Calculated properties

rhombohedral BaMoF6 (space group R-3m), (11-20)-oriented surface, 3.7 Å film; HISS; ionisation energy: 7.60 eV